First-principles data

When Zn₃CuAg₂ (space group Cmmm, No. 65) is calculated with PET-OMat-S (machine-learned potential), the bulk modulus is 92 GPa.